Calculated properties

[GGA-PBEsol] charge-compensated Mg-doped tetragonal HfO₂ (P42/nmc) with Mg on 9.38% of cation sites and vacancies on 4.69% of O sites, fully relaxed Hf₂₉Mg₃O₆₁ supercell, one special quasi-random structure (remark: the same calculation in r2SCAN+rVV10 missed its lab check; the tetragonal cell is distorted, and is tetragonal only on average; nearer to cubic than to tetragonal): mean static dielectric constant at fixed strain = 27.3, smallest principal value of ε_r^S (static) = 25.0, intermediate principal static dielectric constant at constant strain = 26.2, highest principal static k value at fixed strain = 30.5
[r²SCAN+rVV10] aluminum cluster containing 5 atoms, supported on ruthenium(0001), most stable isomer lying flat on the surface: shortest Al-Al distance in the cluster = 2.73 Å, shortest interatomic distance to Ru in the surface = 2.49 Å, sum of the Bader charges of the cluster atoms = 5.44 e, net spin magnetisation of the cluster by Hirshfeld partitioning = 0.0 μB, E_adh, frozen free-cluster reference (positive = bound) = 14.73 eV
[r²SCAN with HSE06 band edges] zinc-blende Ge₀.₅Si₀.₅ (F-43m), point defect Er_{Si}, for atomic reservoirs at Δμ(Er) = 0 eV and Δμ(Si) = 0 eV, zero being the pure element (remark: not converged with the cell's size; the guest's 4f shell is frozen; not checked against measurements): formation energy at the VBM for charge state +1 = 1.57 eV, formation energy at the VBM for charge state 0 = 1.84 eV
[ωB97X-D3(BJ)] the reactant complex of the gas-phase oxidative addition Ir(EtCp) + CH3OH → IrH(CH3O)(EtCp), triplet: entropy difference ΔS vs. free reactants (298 K, 1 bar) = -167.0 J/(mol K), net charge of the first reactant fragment from Hirshfeld population analysis = -0.22 e, N_α − N_β on the first reactant fragment = 1.93
[r²SCAN + transition-state theory with r²SCAN vibrations] lutetium monosilicide (Cmcm), point defect V_{Lu} (remark: this method missed its lab check on diffusion in compounds): log10 D_d ∥ b (defect diffusivity in cm²/s, T = 300 °C) = -26.5
[r²SCAN] InGaZnO₄ in a low-density amorphous state at 5.24 g/cm³, O atom (bonded to 2 Ga and 1 Zn; 2.71 Å from the defect) at an O vacancy holding two H (charge 0; as two H on metals; the missing O was bonded to 2 Ga and 1 Zn; nearest metals Ga at 1.7 Å, Ga at 1.9 Å, Zn at 3.4 Å, In at 3.9 Å and Ga at 4.1 Å) (remark: such values missed their lab check; a learned potential made the glass): ¹⁷O quadrupole coupling constant (C_Q) = 4.87 MHz, asymmetry η_Q of the quadrupole coupling tensor = 0.75
[r²SCAN] iron (Im-3m), under (112)[-1-11] shear, all other stress components relaxed (remark: the same calculation in PBEsol missed its lab check; functionals differ widely for this metal): theoretical strength in shear τ_th (first local maximum of the Cauchy stress) = 4.50 GPa
[transition-state theory with Eckart tunneling on PW6B95-D3(BJ)//ωB97X-D3(BJ)] gas-phase reaction Hf(N(CH3)2)3Cp + HOSiH2OSiH2OH → Hf(OSiH2OSiH2OH)(N(CH3)2)3 + CpH, path: proton relay through the neighboring OH; second reactant: a molecular model of a pair of neighbouring silanols; surface modeled: silica (remark: not checked against measurements; the direct proton transfer may be lower): log10 of the bimolecular rate constant in cm³/(molecule·s) at 100 °C (high-pressure limit) = -29.9, log10 of the bimolecular rate constant in cm³/(molecule·s) at 200 °C (high-pressure limit) = -27.4, log10 of the bimolecular rate constant in cm³/(molecule·s) at 300 °C (high-pressure limit) = -25.7, log10 of the bimolecular rate constant in cm³/(molecule·s) at 400 °C (high-pressure limit) = -24.5